{"compound": "reaction Rh(MeCp)(chd)* → Rh(MeCp)* + chd* on Rh(100)", "system": "chd: 1,3-cyclohexadiene", "method": "RPBE//rev-vdW-DF2", "remark": "the path may rise further; only an estimate, as no saddle converged", "apparent activation energy relative to the gas-phase reactant [eV]": 1.25}
{"compound": "surface reaction SiH(CH₃)₃_ads → SiH(CH₃)₂_ads + CH₃_ads on Ru(0001) with a Cl precoverage of 5.9 × 10¹⁴ atoms/cm²", "system": "surface cell area 1.02 nm²", "method": "r²SCAN+rVV10//rev-vdW-DF2", "remark": "the same calculation in rev-vdW-DF2 missed its lab check on clean surfaces' barriers; the barrier may be too high, as the path starts above the reactants' lowest state; any barrier to entering the layer is left out; only an estimate, as no saddle converged", "apparent activation energy relative to the gas-phase reactant [eV]": -0.28}
{"compound": "reaction Mo(CH2CHCH2)Cp(CO)2* → Mo(CH2CHCH2)Cp(CO)* + CO* on Mo(110) precovered with 11.4 O per nm²", "system": "surface cell area 1.75 nm²", "method": "rev-vdW-DF2", "remark": "this method missed its lab check on clean surfaces' barriers; the layer has a lower arrangement that the search missed; the layer rearranges into a higher form than its reference, and a lower one may exist; only an estimate, as no saddle converged", "apparent activation energy relative to the gas-phase reactant [eV]": -0.45, "coverage-induced shift of the transition-state energy from its clean-surface value, both relative to the gas phase [eV]": 4.34}